When stannite-type CdCu2SiTe4 is calculated with HSE06, the theoretical energy band gap is 1.30 eV.
When VCu3Te4 (P-43m, cubic) is calculated with HSE06, the theoretical energy band gap is 1.25 eV.
When GeO (P212121) is calculated with HSE06, the theoretical energy band gap is 1.67 eV.
When LiN2 (P63/mmc, hexagonal) is calculated with HSE06, the theoretical energy band gap is 0.00 eV.